Calculated properties

crystal, case, theory, remark, initial-state chemical shift of the In 1s binding energy from its mean in the defect-free film [eV], initial-state In 1s core-level binding energy shift relative to the same atom in the defect-free structure [eV]
amorphous InGaZnO4 (cooled at 3 K/ps), "In atom (bonded to 6 O; to 5 O without the defect; 2.60 Å from the defect) at an O vacancy holding two H (charge +2; as one H on metal and a hydroxyl; the missing O was bonded to 2 In and 1 Ga; nearest metals Ga at 1.9 Å, In at 2.0 Å, In at 2.3 Å, Ga at 3.3 Å and Zn at 3.6 Å)", DFT-r2SCAN, "not checked against measurements; a learned potential made the glass; without the cell's charged background, about 0.2 eV higher per unit of positive charge; with the core hole its sign may differ", 0.13, 0.37